| formula | case | theory | result |
|---|---|---|---|
| the third intermediate in the aqueous cleavage of the Si-C bond of SiF3-C(SiH3)3 (a cluster model of SiC or SiCO) by HF2⁻ | 3 further explicit waters, etchant at 1 mol/L, associative path; at this point: with the bond broken and a new group on the center | ωB97M-V/SMD//B3LYP-D4 | IAO charge on the central Si atom 2.10 e; IAO partial charge of the leaving carbon atom -1.55 e |
| second intermediate in the aqueous cleavage of the Si-Si bond of SiF2-Si on an edge of a ten-atom cage cut from silicon and capped with H, as on a (100) face (a cluster model of silicon) by HF2⁻ with NH4⁺ | 3 further explicit waters, etchant at 1 mol/L, its parts already together, associative path; at this point: with the bond broken and a new group on the center | ωB97M-V/SMD//B3LYP-D4 | IAO charge on the central Si atom 1.69 e; IAO partial charge of the leaving silicon atom -0.41 e |
| intermediate IM2 in the Si-Ge bond-breaking reaction of OH⁻(aq) with the SiGe model cluster Si(SiH₃)₂(OH)-GeH₃ | 3 further explicit waters, etchant at 1 mol/L, associative path; at this point: with the bond broken and a new group on the center | ωB97M-V/SMD//B3LYP-D4 | IAO charge on the central Si atom 1.06 e; IAO partial charge of the leaving germanium atom -0.36 e |
| fourth transition state in the aqueous cleavage of the Si-Si bond of Si(SiH3)(OH)2-SiH3 (a cluster model of silicon) by HF2⁻ | 4 further explicit waters, etchant at 1 mol/L, associative path; at this point: 3 H transfers | ωB97M-V/SMD//B3LYP-D4 | IAO charge on the central Si atom 1.56 e; IAO partial charge of the leaving silicon atom -0.11 e |